Computed values

1. self-diffusion within the plane of the (112̄4)[11̄00] symmetric tilt grain boundary of Ru (hcp): r²SCAN (remark: this method missed its lab check) formation energy of the Ru vacancy 1.55 eV, formation energy of the Ru self-interstitial 1.38 eV